Simulation summary

DFT-LDA run on RuCoGeSi (space group #4), (100) facet, 9.2 Å film (remark: doubtful) finished: work function Φ = 4.6 eV
GGA-PBE run on Mg4SeTe3 (space group #156), (11-20) facet, 6.8 Å film finished: EA = 3.2 eV
GGA-PBE run on SnSi5 (space group #38) finished: computed band gap = 0.0 eV
DFT-LDA run on Ta2S5 (space group #12), two-dimensional crystal, 2 layers finished: EA = 6.0 eV